Calculated properties

According to SevenNet-l3i5 (machine-learned potential), the Vac_O^{0} defect in POF (P21, No. 4) (36-atom supercell, referenced to the pure elements) (remark: doubtful: it includes the strain energy of another functional's geometry) has a formation energy of 3.81 eV. According to DFT-PBEsol, a neutral Ni vacancy in Y3Ni2Zn (P4/mmm) (24-atom cell, from the pure elements) has a formation energy of 1.10 eV. According to r2SCAN+rVV10, the N_i^{0} defect in Al4CrHf (Pmma, No. 51) (24-atom supercell, referenced to the pure elements) has a formation energy of -1.30 eV. At the mBEEF level, a neutral Ge-on-Si antisite in SnGe2Si3N8 (R3m) (28-atom cell, from the pure elements) (remark: doubtful: it includes the strain energy of another functional's geometry) shows a formation energy of 2.57 eV.